Simulation summary

[r²SCAN] interstitial O in amorphous In-Ga-Zn oxide (In:Ga:Zn = 2:1:2), charge -1, with O bonded to Zn at 1.96 Å, In at 2.10 Å, In at 2.11 Å, Zn at 2.11 Å (remark: a learned potential made the glass): QTAIM charge of that O atom = -1.29 e
[r²SCAN] oxygen interstitial (O_i) in a-In-Ga-Zn-O with In:Ga:Zn = 1:4:1, charge state q = -1, O with one Ga neighbor at 1.94 Å and Zn neighbors at 2.06 and 2.23 Å (remark: a learned potential made the glass): QTAIM charge of that O atom = -0.86 e